DFT results

Calculations on a free-standing (001) slab of polar orthorhombic (Pca21) Hf0.5Zr0.5O2 with 3 cation layers (polarization along the c axis, alternating Hf/Zr layers, OH⁻ added to the positive side and H⁺ to the negative side, 1 of each per 26 Å² surface cell) with r2SCAN+rVV10 (remark: not checked against measurements) yield a surface energy (mean of both faces, relative to the crystal and free H2O at 0 K) of 1.47 J/m2, an energy relative to the bulk monoclinic (P21/c) phase and free H2O at 0 K of 846.2 meV per cation, an energy of the crystal that it was cut from relative to the bulk monoclinic (P21/c) phase of 39.3 meV per cation and an energy change from the bare film (per pair of charges put on the faces, taking up H2O, negative if favorable) of -3.560 eV.
With HSE06 on r2SCAN+rVV10 geometries, we obtain for a free-standing (110) film of 8 cation layers cut from tetragonal (P42/nmc) ZrO2 (indexed on a 3.6 × 3.6 × 5.2 Å cell, in-plane lattice relaxed, with areas as cut, bare) (remark: not checked against measurements) a surface energy (mean of both faces) of 1.56 J/m2, an energy relative to the bulk monoclinic (P21/c) phase of 418.1 meV per cation, an energy of the crystal that it was cut from relative to the bulk monoclinic (P21/c) phase of 95.3 meV per cation and a magnitude of the difference between its faces' vacuum levels of 0.01 eV.
With r2SCAN on r2SCAN+rVV10 geometries, we obtain for a free-standing α-Ga2O3(0001) slab (corundum, R-3c) with 8 cation layers (orientation given in the axes of a 5.0 × 5.0 × 13.4 Å cell, both faces clean) (remark: not checked against measurements) a surface energy (mean of both faces) of 1.26 J/m2, an energy relative to the bulk β (C2/m) phase of 241.0 meV per cation, an energy of the crystal that it was cut from relative to the bulk β (C2/m) phase of 28.6 meV per cation and a magnitude of the difference between its faces' vacuum levels of 0.00 eV.
Calculations on a free-standing (110) slab of polar orthorhombic (Pca21) HfO2 with 8 cation layers (c-axis polarization, 5 H2O added to each side of the slab, in-plane cell area 36 Å²) with PBEsol on r2SCAN+rVV10 geometries (remark: the same calculation in r2SCAN+rVV10 missed its lab check) yield a surface energy (mean of both faces, relative to the crystal and free H2O at 0 K) of -1.01 J/m2 and an energy change from the bare film (per H2O taken up, negative if favorable) of -1.225 eV.
Calculations on a free-standing wurtzite (P6_3mc) ZnO(10-10) slab with 6 cation layers (1 added O per 34 Å² on each face, bound as peroxide, 2×1 supercell) with one-shot HSE06 on r2SCAN+rVV10 orbitals and geometries (remark: not checked against measurements) yield a surface energy (mean of both faces, relative to the crystal and free O2 at 0 K) of 1.53 J/m2, an energy relative to the bulk wurtzite (P63mc) phase and free O2 at 0 K of 267.0 meV per cation, an energy change from the bare film (per O added as a peroxide, taking up O2, negative if favorable) of 1.089 eV and a change in ionisation energy from the bare film (from the bulk band edge, mean of both faces) of 0.95 eV.
With one-shot HSE06 on r2SCAN+rVV10 orbitals and geometries, we obtain for a free-standing (100) film of 8 cation layers cut from anatase (I41/amd) TiO2 (bare) (remark: not checked against measurements) a surface energy (mean of both faces) of 0.69 J/m2.
Calculations on the (201) surface of PtSi (Pnma) (outer planes as cut: Pt/Si/Pt/Si at depths of 0.0/0.1/0.3/0.6 Å, axes: 5.7 × 3.6 × 6.0 Å) with r2SCAN+rVV10//rev-vdW-DF2 (remark: not checked against measurements) yield a surface energy of 1.76 J/m2.
With rev-vdW-DF2, we obtain for the (311) surface of NiSi2 (Fm-3m) (outer planes as cut: Si/Si/Ni/Si at depths of 0.0/0.8/1.2/1.6 Å) (remark: not checked against measurements; in this method the crystal is unstable against its neighbouring phases) a surface energy (at mid-range chemical potentials) of 1.54 J/m2, a surface energy (Si-poor limit) of 1.54 J/m2 and a surface energy (Si-rich limit) of 1.55 J/m2.
Calculations on the (4 3 -1) face of W (Im-3m, no. 229) (miscut from (110), without reconstruction) with RPBE on rescaled PBEsol geometries (remark: not checked against measurements) yield a surface energy of 3.31 J/m2.
With optB88-vdW//rev-vdW-DF2, we obtain for the Ni2Si (102) surface (Pnma, no. 62) (outer planes as cut: Si/Si/Si/Ni at depths of 0.0/0.1/0.2/0.4 Å, axes: 5.0 × 3.7 × 7.0 Å) (remark: not checked against measurements) a surface energy (at mid-range chemical potentials) of 2.05 J/m2.
Calculations on a free-standing (100) film of 8 cation layers cut from rutile (P42/mnm) SnO2 (bare) with r2SCAN+rVV10 (remark: not checked against measurements) yield a surface energy (mean of both faces) of 1.68 J/m2, an energy relative to the bulk rutile (P42/mnm) phase of 399.0 meV per cation and a magnitude of the difference between its faces' vacuum levels of 0.01 eV.
Calculations on the (6 5 -1) face of Nb (Im-3m, no. 229) (miscut from (110), without reconstruction) with PBEsol (remark: not checked against measurements) yield a surface energy of 2.44 J/m2.
Calculations on the TiSi2 (100) surface (Fddd, no. 70) (axes: 4.8 × 8.3 × 8.5 Å) with RPBE//rev-vdW-DF2 (remark: not checked against measurements) yield a surface energy of 1.92 J/m2.